First-principles data

* unimolecular decomposition Fe(OH)2⁻ → OH + Fe(OH)⁻ in vacuum: ωB97M-V//ωB97X-D3(BJ) (remark: not checked against measurements) energy of dissociation at 0 K 4.43 eV
* I atom loss from gas-phase MoOClI⁻ to give MoOCl⁻: ωB97M-V//ωB97X-D3(BJ) (remark: not checked against measurements; a ground state's spin is unsure) energy of dissociation at 0 K 3.81 eV
* the gas-phase dissociation SiH3(NCO)⁺ → SiH2(NCO) + H⁺: ωB97M-V//ωB97X-D3(BJ) (remark: not checked against measurements) energy of dissociation at 0 K 6.61 eV
* unimolecular decomposition SnF2(NH2)⁻ → F⁻ + SnF(NH2) in vacuum: ωB97M-V//ωB97X-D3(BJ) (remark: not checked against measurements) energy of dissociation at 0 K 2.81 eV
* gas-phase unimolecular decomposition of the SiHF2Br cation to SiHFBr + F⁺: ωB97M-V//ωB97X-D3(BJ) (remark: not checked against measurements) energy of dissociation at 0 K 13.11 eV
* gas-phase dissociation AlMe2I⁺ → AlMe2 + I⁺: ωB97M-V//ωB97X-D3(BJ) (remark: not checked against measurements) energy of dissociation at 0 K 5.11 eV
* the gas-phase dissociation InF3(NCMe)⁺ → InF3⁺ + MeCN, NCMe: acetonitrile: ωB97M-V//ωB97X-D3(BJ) (remark: not checked against measurements) energy of dissociation at 0 K 2.75 eV
* unimolecular decomposition Sb(CF3)3⁻ → CF3 + Sb(CF3)2⁻ in vacuum: ωB97M-V//ωB97X-D3(BJ) (remark: not checked against measurements) energy of dissociation at 0 K 1.27 eV
* the gas-phase dissociation InMe(NCO)⁺ → In(NCO)⁺ + CH3: ωB97M-V//ωB97X-D3(BJ) (remark: not checked against measurements) energy of dissociation at 0 K 3.04 eV
* dissociation of W(CO)(NH3)⁺ into W(NH3) and CO⁺ in the gas phase: ωB97M-V//ωB97X-D3(BJ) (remark: not checked against measurements) energy of dissociation at 0 K 9.80 eV
* the gas-phase dissociation CF3CH2CH3⁺ → CH3CH2CF2 + F⁺, parent molecule: 1,1,1-trifluoropropane: ωB97M-V//ωB97X-D3(BJ) (remark: not checked against measurements) energy of dissociation at 0 K 11.41 eV
* fragmentation of gaseous MoBr(CO)⁺ to Mo(CO)⁺ and a neutral Br atom: ωB97M-V//ωB97X-D3(BJ) (remark: not checked against measurements) energy of dissociation at 0 K 2.47 eV
* gas-phase unimolecular decomposition of the CFClI cation to CClI + F⁺: ωB97M-V//ωB97X-D3(BJ) (remark: not checked against measurements) energy of dissociation at 0 K 13.89 eV
* gas-phase unimolecular decomposition of the Ni(PF3)3 cation to the Ni(PF3)2 cation and neutral PF3: ωB97M-V//ωB97X-D3(BJ) (remark: not checked against measurements; the double hybrid and the other functionals disagree) energy of dissociation at 0 K 0.86 eV
* gas-phase reaction Mo(CF3)F5⁻ → MoF5 + CF3⁻: ωB97M-V//ωB97X-D3(BJ) (remark: not checked against measurements) energy of dissociation at 0 K 3.43 eV
* the gas-phase dissociation MoOFCl⁻ → MoFCl + O⁻: ωB97M-V//ωB97X-D3(BJ) (remark: not checked against measurements) energy of dissociation at 0 K 7.09 eV